Task: estimate the r2SCAN meta-GGA result for an ordered alloy with Mg substituting for 1 of 16 Mo atoms in Mo (Im$\bar{3}$m, no. 229) (charge-neutral Mo$_{15}$Mg cell with Pm-3m symmetry, uniaxial tensile loading along [100], all other stress components relaxed to zero).
Answer: transverse strain (perpendicular to the load and to [010], at 1% tensile strain) -0.3 %, transverse strain (perpendicular to the load and to [010], at 2.5% tensile strain) -0.7 %, transverse strain (perpendicular to the load and to [010], at 5% tensile strain) -1.3 %, transverse strain (perpendicular to the load and to [010], at 7.5% tensile strain) -1.9 %, transverse strain (perpendicular to the load and to [010], at 10% tensile strain) -2.6 % and transverse strain (perpendicular to the load and to [010], at 12.5% tensile strain) -3.4 %